First-principles data

Formula & Symmetry & System & Theory & Remark & Result \\
\hline
RhSi & Pnma & interstitial Cl (Cl(i)), Cl pushes one Si aside and takes its lattice position, Cl2 atmosphere at 1 bar, barring compound formation & r²SCAN+rVV10 on rescaled r²SCAN geometries & not checked against measurements & log₁₀ c_eq (dissolved Cl atoms per host atom, T = 100 °C) -71.1; log₁₀ c_eq (dissolved Cl atoms per host atom, T = 400 °C) -41.5; log₁₀ c_eq (dissolved Cl atoms per host atom, T = 800 °C) -27.7 \\
Cu & Fm-3m & random distribution of Co on the Cu sublattice, 12.0 defects per 100 lattice sites, initialized ferromagnetically, no phonons, orientationally averaged & r²SCAN + Kubo-Greenwood on PBEsol geometries & over 15% unsure, as the sampled cells differ; functionals differ widely on it; from only two cells; this functional tends to overestimate metals' moments & ρ_0↑ (↑ = spin parallel to the starting moments) 1.7 μΩ-cm; residual resistivity ρ_↓ of the spin channel antiparallel to the initial magnetic moments 120 μΩ-cm \\
Ru & P6_3/mmc & substrate-free layer, 0.68 nm thick, parallel to the (11-20) plane, 5 atomic layers thick, top surface covered by an ordered fluorine overlayer at 5 atoms nm⁻², T = 300 K, current ∥ [1-100] & RPBE on rescaled r²SCAN geometries & not checked against measurements; functionals differ widely on its moments & conductance per unit width in the ballistic limit (Fermi energy shifted by -0.2 eV) 5.88 G₀/nm; conductance per unit width in the ballistic limit (Fermi energy shifted by -0.1 eV) 5.89 G₀/nm; conductance per unit width in the ballistic limit (Fermi energy shifted by +0.1 eV) 5.78 G₀/nm; conductance per unit width in the ballistic limit (Fermi energy shifted by +0.2 eV) 5.54 G₀/nm \\
a-InGaO (In:Ga = 2:1) & - & O atom (neighbours Ga at 1.87 Å (which has 4 O), In at 2.10 Å (6 O), In at 2.13 Å (6 O)), quench 5, defect-free, rearranged to lower energy, 1 eV broadening, energies calibrated to expt. ZnO peak & r²SCAN with a full core hole & such values missed their lab check; a learned potential made the glass & oxygen K-edge photoabsorption onset (defined by σ reaching 0.25 Mb) 531.86 eV; spectral centroid E_c of the oxygen K-edge absorption in the range 528 to 548 eV 538.39 eV; energy of the 1st of 4 peaks in the oxygen K-edge X-ray absorption spectrum 533.7 eV; O K-edge photoabsorption peak location (no. 2 of 4) 535.8 eV; energy of the 3rd of 4 peaks in the O K-edge XAS spectrum 537.7 eV; E_peak (O K-edge XAS, peak 4 of 4) 541.4 eV \\
elementary step N2O* → N2* + O* on CO-covered Ir(111) with 7.8 preadsorbed CO per nm² & - & 1.03 nm² surface supercell & optB88-vdW//rev-vdW-DF2 & not checked against measurements; the layer rearranges into a higher form than its reference, and a lower one may exist & energy change of the surface reaction, each species adsorbed on its own -2.08 eV \\
wurtzite InN & P63mc & Ba on In's site & r²SCAN & - & number of unpaired electrons (q = 0) 1; m_loc(Ba), q = 0, PAW-sphere projection 0.04 μ_B \\
CoCp(CO)2 adsorbed on bare GaN(10-10) & - & coverage 1.01 per nm², intact & r²SCAN+rVV10 & - & adsorption-induced deformation energy of the surface 1.34 eV; energy cost of distorting the adsorbate from its free geometry to its adsorbed geometry 1.73 eV; interaction energy between the distorted adsorbate and distorted surface -5.91 eV; nonlocal vdW term of the adsorption energy -0.61 eV \\
monoclinic ZrO2 & P21/c & Ga on Zr's site, net spin 1 μB at charge 0 and 0 μB at charge -1 & DD-r²SCAN & the same atoms are lower as another defect & charge-state transition level (0/-) referenced to the VBM 1.27 eV; charge-state transition level (0/-) under the CBM 4.74 eV \\
β-phase Si3N4(0001) with F at 6.0 per nm² and NH at 6.0 per nm² & - & one impact of a neutral 50 eV Ar atom, 0° incidence (along the normal), aimed 0.1 Å from the top Si atom, passing an F 1.1 Å above the top at 0.93 Å and an Si 0.1 Å below the top at 0.10 Å, slab temperature 0 K, depths from the uppermost host atom, positive into the slab & r²SCAN molecular dynamics & one trajectory, not a mean & distance from the projectile to the nearest atom at 26.1 fs 1.55 Å; distance from the projectile to the nearest atom at 39.7 fs 2.04 Å; distance from the projectile to the nearest atom at 58.6 fs 2.26 Å; distance from the projectile to the nearest atom at 76.5 fs 2.84 Å; distance from the projectile to the nearest atom at 93.5 fs 3.04 Å; distance from the projectile to the nearest atom at 110.2 fs 3.33 Å \\
unsupported 6-cation-layer (100) slab cleaved from ferroelectric o-ZrO2 (Pca21) & - & polar axis [001], bare (1×2) slab, 2 Sm on Zr sites and 1 oxygen vacancy per 51 Å², dopants in the 2nd cation layer & LDA on r²SCAN+rVV10 geometries & the same calculation in r2SCAN+rVV10 missed its lab check; the doped film is only metastable with the dopants in the middle; includes a rearrangement of a face with the dopants in the middle & segregation energy from the film center, negative if favorable -0.205 eV per Sm \\
cubic In2O3 & - & Ca-for-In substitution (Ca(In)), In site in a shell of 6 O, mean radius 2.18 Å, charge states 0 and -1 with net moments of 1 μB and 0 μB respectively & HSE & the same atoms are lower as another defect; the host also self-traps holes; from an extrapolated curve; such barriers missed their lab check, and real ones can be far lower & classical barrier for hole capture at charge state -1 (configuration-coordinate diagram) 0.02 eV; Marcus activation energy for hole capture by the defect in charge state -1 0.04 eV \\
cubic Y2O3 & Ia-3 & Fe on Y's site, on the Y site with 6 O neighbours at a mean 2.28 Å, net spin 3 μB at charge +2 and 4 μB at charge +1 & r²SCAN + one-dimensional multiphonon theory with HSE06 coupling & a lower electronic state was found; the carrier changes its orbital on the way; the host also self-traps holes; such values missed their lab check badly, and real capture can be far faster & direct NMP hole capture cross section, 300 K, charge state +1 2e-20 cm² \\
one Hf adatom on Cl/Si(100)-(2×1) with Cl–Si–Si–Cl dimers & - & - & r²SCAN+rVV10 & this method missed its lab check on metal adatoms; the adatom is only metastable, as it can enter the surface; the adatom is metastable, as it's lower once it enters or rearranges the surface; it lies within the top layers, so is no ordinary adatom & energy change on adsorbing an isolated atom on the surface (negative if bound) -3.909 eV \\
P42/nmc tetragonal ZrO2 containing 3.12% gallium and 3.12% vanadium on the metal sites & - & zero stress, one Zr30GaVO64 special quasirandom structure (SQS) & HSE06 on r²SCAN+rVV10 geometries & the same calculation in r2SCAN+rVV10 missed its lab check & energy referenced to the polar Pca21 structure -4.3 meV per formula unit \\
Si–N bond cleavage in Si(NH2)3-NHBH2 (a cluster model of SiBN) by HF in aqueous solution & - & microsolvated by 3 extra waters, 1 mol/L etchant, associative route & ωB97M-V/SMD//B3LYP-D4 & this method missed its lab check; probably overstates the barrier, as another protonated group would leave first; ωB97M-V's Si-N barriers are far below those from measured etch rates & ΔG‡(25 °C, largest rise from reactants or any earlier minimum) 93.4 kJ mol⁻¹ \\
reaction Hf(cyclo[CCHCHCHCH])Cl3* → HfCl3* + cyclo[CCHCHCHCH]* on Hf/N-terminated HfN(100) & - & - & rev-vdW-DF2 & - & hafnium-carbon distance in the activated complex (bond being broken) 4.42 Å; ν_imag of the transition state (magnitude, slab frozen) 42 cm^-1; Bader charge on the adsorbate in the transition state (net) -1.72 e; ZPVE correction to the forward barrier height -0.05 eV \\